At the PBEsol level, Fe2Pt5Ge in Pbam shows a near-Fermi-level density of states (DOS, window half-width ≈ 0.4 eV) of 1.046 states/eV per atom and a largest atomic spin magnetic moment of 3.100 μ_B.